DFT results

- Rb5Te2Br in Imm2: r²SCAN+rVV10 formation energy -1.27 eV per atom
- rhombohedral AlBiO3 in R3c, no. 161: r²SCAN+D4 formation energy -2.33 eV per atom
- As3Br3O3 in P-31m, no. 162: r²SCAN+D4 formation energy -0.86 eV per atom
- EuO6P2Sr in P3m1, no. 156: r2SCAN formation energy -2.77 eV per atom
- Hf3Zr2PtSb3 in P63/mcm: r²SCAN+rVV10 formation energy -0.81 eV per atom
- Re6BeB2 in Pbcn: r2SCAN formation energy -0.26 eV per atom
- BaLa3PS4 in Cmc2_1, no. 36: PBE formation energy -2.04 eV per atom
- IMoS in F-43m, no. 216: HSEsol formation energy -0.77 eV per atom